When the (001) face of MgHfSb (P4/nmm) (7.3 Å film) is calculated with r²SCAN+SOC (remark: doubtful), the D(E) averaged from about 0.2 eV below to about 0.2 eV above E_F is 0.357 states/eV per atom.
We ran N12 on the (100) face of TaB2 (tantalum diboride) (I41/amd) (9.5 Å film) and found that its D(E) averaged from about 0.2 eV below to about 0.2 eV above E_F is 0.245 states/eV per atom.
When LaAg2SnGe (I4mm) is calculated with DFT (PBEsol), the D(E) averaged from about 0.2 eV below to about 0.2 eV above E_F is 0.243 states/eV per atom, the arithmetic mean of the Voigt and Reuss shear moduli is 40.79 GPa, the Hill Young's modulus E_H is 105.5 GPa, the C11 is 132.3 GPa, the C12 is 52.33 GPa and the C13 is 66.55 GPa.
When the (0001) face of Ta2Mo3 (R-3m) (4.6 Å film) is calculated with HSE12s, the D(E) averaged from about 0.2 eV below to about 0.2 eV above E_F is 0.853 states/eV per atom.
When the (0001) face of IrZn2Ge (P63/mmc) (16.4 Å film) is calculated with rev-vdW-DF2, the D(E) averaged from about 0.2 eV below to about 0.2 eV above E_F is 0.213 states/eV per atom.
When the (001) face of SrCuMnTe3 (P21/m) (9.0 Å film) is calculated with optPBE-vdW, the D(E) averaged from about 0.2 eV below to about 0.2 eV above E_F is 0.473 states/eV per atom, the spin polarization near E_F is 81.84 % and the highest spin magnetic moment among all atomic sites is 3.929 μ_B.
We ran HSEsol on the (10-11) face of 9R copper (10.8 Å film) and found that its D(E) averaged from about 0.2 eV below to about 0.2 eV above E_F is 0.230 states/eV per atom.
When SnAs (tin arsenide) (I4mm) is calculated with DFT (PBEsol), the D(E) averaged from about 0.2 eV below to about 0.2 eV above E_F is 0.278 states/eV per atom and the mean carrier speed at the Fermi energy is 13.12 10⁵ m/s.
When the (110) surface of Fe2CoPtNi2 (P4mm) (5.5 Å film) is calculated with DFT (PBEsol), the D(E) averaged from about 0.2 eV below to about 0.2 eV above E_F is 1.147 states/eV per atom and the highest spin magnetic moment among all atomic sites is 3.014 μ_B.
When the (11-20) face of CoAg2Cu (R3m) (8.1 Å film) is calculated with HSE06 hybrid DFT, the D(E) averaged from about 0.2 eV below to about 0.2 eV above E_F is 0.291 states/eV per atom, the spin polarization near E_F is -14.49 % and the highest spin magnetic moment among all atomic sites is 2.074 μ_B.
When the (101) face of Sc5Ru4In (P4/mmm) (6.3 Å film) is calculated with HISS (remark: doubtful), the D(E) averaged from about 0.2 eV below to about 0.2 eV above E_F is 0.424 states/eV per atom.
We ran HISS+SOC on the (100) face of BaIrGe (P4/nmm) (10.5 Å film) and found that its D(E) averaged from about 0.2 eV below to about 0.2 eV above E_F is 0.424 states/eV per atom.
When MgZr2In (I4/mmm) is calculated with DFT (PBEsol), the D(E) averaged from about 0.2 eV below to about 0.2 eV above E_F is 0.912 states/eV per atom, the mean carrier speed at the Fermi energy is 3.772 10⁵ m/s, the arithmetic mean of the Voigt and Reuss shear moduli is 36.81 GPa, the Hill Young's modulus E_H is 96.94 GPa, the C11 is 130.2 GPa and the C12 is 62.57 GPa.
We ran HSE06 hybrid DFT on the (101) face of Mn2Co4Ga2C (I4/mmm) (8.4 Å film) and found that its D(E) averaged from about 0.2 eV below to about 0.2 eV above E_F is 0.174 states/eV per atom, its spin polarization near E_F is 88.32 % and its highest spin magnetic moment among all atomic sites is 3.486 μ_B.
We ran DFT-LDA on Co5Ga4Al (P4/mmm) and found that its D(E) averaged from about 0.2 eV below to about 0.2 eV above E_F is 0.656 states/eV per atom.
When the (100) face of HfNbAu (P4/nmm) (3.4 Å film) is calculated with DFT (PBEsol), the D(E) averaged from about 0.2 eV below to about 0.2 eV above E_F is 0.951 states/eV per atom.